Simulation summary

r2SCAN run on body-centered cubic aluminium, under an applied pressure of 5 GPa finished: electronic DOS in a window of about ±0.2 eV centered on the Fermi energy = 0.370 states/eV per atom, mean Fermi velocity ⟨vF⟩ = 16.53 10⁵ m/s
SevenNet-l3i5 (machine-learned potential) run on Cu3HgTe4 [P-43m, cubic] finished: wavenumber of the lowest-lying optical phonon at the Brillouin zone centre (negative if imaginary) = 40.93 cm-1